Calculated properties

Within DFT-r2SCAN, monoclinic Sc3AsSe2 in C2/c is found to have a modulus of rigidity of 53 GPa and a Young's modulus of 133 GPa.